Task: estimate the r2SCAN+rVV10 result for Ag2GeTe2Se [Cmc21].
Answer: average electron effective mass 0.09 mₑ